First-principles data

crystal, system, functional, calculated smallest valence-to-conduction band gap at the same k-point [eV], measured
cassiterite (tin dioxide), "+4.5% shear, axes [100] and [001]", DFT (PBEsol), 0.825, SnO2 (P42/mnm): band gap 3.6 eV (n-type)